formula, space group, system, method, calculated minimum vertical band gap [eV]
BiInSe2Te, -, "ultrathin sheet, -1% biaxial strain in its plane", PBE0@PBE, 2.424
SnTeO4, Cmmm, -, GGA-PBEsol, 1.743